Computed values

| Crystal | Space group | Case | Functional | Result | expt. |
|---|---|---|---|---|---|
| SbBSe | R-3m | +1.5% biaxial strain parallel to (0001) | LDA | DOS within ~0.2 eV of EF 0.143 states/eV per atom | - |
| Ni | Fm-3m | - | PBEsol | DOS within ~0.2 eV of EF 1.655 states/eV per atom; mean carrier speed at the Fermi energy 2.867 10⁵ m/s; near-EF spin polarization -79.80 %; Hill-averaged shear modulus GH 109.9 GPa; Hill-averaged Young's modulus 284.6 GPa; c11 322.6 GPa | shear modulus 76 GPa (typical value), Young's modulus 200 GPa (fcc, 298 K), C11 261 GPa |
| VWCN | P3m1 | - | r²SCAN | DOS within ~0.2 eV of EF 0.540 states/eV per atom | - |
| Sc₄HfCd₅ | P4/mmm | - | rev-vdW-DF2 | DOS within ~0.2 eV of EF 1.089 states/eV per atom | - |